DFT results

DFT-HSE06 gives ordered Cd0.5Hg0.5S (space group #33) (under biaxial strain of +1.5% in the (001) plane) a first-shell Hg bond distance (max.) of 2.583 angstrom and an out-of-plane strain ε_⊥ for the (001) orientation of -1.300 %.

DFT-r2SCAN gives AgCuHgGeSe4 (space group #40) (ε_[100] = +2.4%, uniaxial) a first-shell Hg bond distance (max.) of 2.723 angstrom and an average transverse strain of -1.124 %.

DFT-HSE06 gives Sr2HgAsSb (space group #36) (under biaxial strain of -0.5% in the (001) plane) a first-shell Hg bond distance (max.) of 3.013 angstrom and an out-of-plane strain ε_⊥ for the (001) orientation of 0.392 %.

DFT-r2SCAN gives Hg3Cu7 (space group #12) (ε_[001] = +3%, uniaxial) a first-shell Hg bond distance (max.) of 2.946 angstrom and an average transverse strain of -1.185 %.

DFT-r2SCAN gives Hg4ZnSe4Te (space group #44) (under biaxial strain of -1% in the (001) plane) a first-shell Hg bond distance (max.) of 2.806 angstrom and an out-of-plane strain ε_⊥ for the (001) orientation of 1.397 %.

DFT-r2SCAN gives SrMg2Hg6 (space group Immm) (+2.4% biaxial strain in the (001) plane) a first-shell Hg bond distance (max.) of 3.966 angstrom and an out-of-plane strain ε_⊥ for the (001) orientation of -1.903 %.

DFT-HSE06 predicts that Sn4Hg2S3Te3 (space group #6) (at 1 GPa) has a first-shell Hg bond distance (max.) of 2.508 angstrom and a volume strain ε_V of -2.439 %.

DFT-r2SCAN gives ordered HgSe0.6Te0.4 (space group #44) (at 4 GPa) (remark: doubtful) a first-shell Hg bond distance (max.) of 2.860 angstrom.

DFT-r2SCAN predicts that Zn2HgTe3 (space group #1) (ε_[001] = +2.4%, uniaxial) has a first-shell Hg bond distance (max.) of 3.045 angstrom and an average transverse strain of -0.859 %.

HSE06+D3 gives HgGaCl4 (space group #2) (ε_[100] = +2.4%, uniaxial) a first-shell Hg bond distance (max.) of 2.573 angstrom and an average transverse strain of -0.435 %.

DFT-HSE06 gives MgZn3Hg2Te6 (space group #5) (under biaxial strain of -0.8% in the (001) plane) a first-shell Hg bond distance (max.) of 2.828 angstrom and an out-of-plane strain ε_⊥ for the (001) orientation of 0.960 %.